Calculated properties

DFT (r2SCAN) run on silicon carbide [P63mc], Be_Si at the Si core of the basal-plane 90° Shockley partial dislocation, 4H polytype, Burgers vector 1/3⟨1-100⟩, line along ⟨11-20⟩, glide plane (0001), core structure: glide set, with the double-period reconstruction, one defect per 12.3 Å of line (remark: this method missed its lab check in Si) finished: binding energy to the dislocation (positive if they attract, Fermi level 0.48 eV above the valence band) = 3.26 eV, binding energy to the dislocation (positive if they attract, Fermi level 2.4 eV above the valence band) = 0.29 eV
HSE06 on r2SCAN geometries run on BN [F-43m], Ni on B's site at the perfect screw dislocation, Burgers vector 1/2⟨110⟩, line along ⟨110⟩, lowest core structure found, one defect per 10.2 Å of line (remark: the same calculation in r2SCAN missed its lab check in Si) finished: binding energy to the dislocation (positive if they attract, Fermi level 1.71 eV above the valence band) = 1.80 eV, binding energy to the dislocation (positive if they attract, Fermi level 4.51 eV above the valence band) = 2.05 eV
DFT (r2SCAN) run on aluminum arsenide [F-43m], sulfur on the arsenic sublattice at the Al-core 90° Shockley partial dislocation, Burgers vector 1/6⟨112⟩, line along ⟨110⟩, glide plane (111), core structure: glide set, with the double-period reconstruction, one defect per 16.1 Å of line (remark: this method missed its lab check in Si; includes the potential of a charged line, which depends on the cell) finished: binding energy to the dislocation (positive if they attract, Fermi level 0.78 eV above the valence band) = 0.68 eV, binding energy to the dislocation (positive if they attract, Fermi level 1.29 eV above the valence band) = 0.68 eV
DFT (r2SCAN) run on GaAs [F-43m], B on Ga's site at the perfect screw dislocation, Burgers vector 1/2⟨110⟩, line along ⟨110⟩, core structure: glide set, reconstructed with a double period, one defect per 16.0 Å of line (remark: this method missed its lab check in Si) finished: binding energy to the dislocation (positive if they attract, charge 0) = 0.13 eV
HSE06 on r2SCAN geometries run on gallium phosphide [F-43m], nickel interstitial at the Ga-core 30-degree Shockley partial, Burgers vector 1/6⟨112⟩, line along ⟨110⟩, glide plane (111), core structure: glide set, with its core atoms paired along the line, one defect per 15.4 Å of line (remark: the same calculation in r2SCAN missed its lab check in Si) finished: binding energy to the dislocation (positive if they attract, Fermi level 0.71 eV above the valence band) = 0.67 eV, binding energy to the dislocation (positive if they attract, Fermi level 1.96 eV above the valence band) = 0.58 eV
DFT (r2SCAN) run on silicon [Fd-3m], Au interstitial at the perfect screw dislocation, Burgers vector 1/2⟨110⟩, line along ⟨110⟩, core structure: glide set, reconstructed with a double period, one defect per 15.4 Å of line (remark: this method missed its lab check) finished: binding energy to the dislocation (positive if they attract, Fermi level 0.21 eV above the valence band) = 2.15 eV, binding energy to the dislocation (positive if they attract, Fermi level 0.57 eV above the valence band) = 2.34 eV
DFT (r2SCAN) run on germanium [Fd-3m], boron interstitial at the 30° Shockley partial, Burgers vector 1/6⟨112⟩, line along ⟨110⟩, glide plane (111), core structure: glide set, with its core atoms paired along the line, one defect per 16.1 Å of line (remark: this method missed its lab check in Si) finished: binding energy to the dislocation (positive if they attract, Fermi level 0.09 eV above the valence band) = 1.42 eV, binding energy to the dislocation (positive if they attract, Fermi level 0.23 eV above the valence band) = 1.70 eV
RPBE on PBEsol geometries run on Au [Fm-3m], Pt on Au's site at the 1/2⟨110⟩ 60° dislocation, Burgers vector 1/2⟨110⟩, line along ⟨110⟩, glide plane (111), one defect per 8.7 Å of line (remark: the same calculation in r2SCAN missed its lab check in other metals) finished: binding energy to the dislocation (positive if they attract) = 0.05 eV